Computed values

r²SCANh run on ordered Mg0.6Zn0.4S (I4/mmm, #139) finished: calculated energy gap = 1.71 eV
PBE run on Br6 Ca1 La1 Na1 (P312, #149) finished: calculated energy gap = 3.65 eV